Simulation summary

| Crystal | Space group | Functional | Bulk modulus B [GPa] |
|---|---|---|---|
| Cd₃HgZn₂Te₆ | P3m1 | PBEsol | 44 |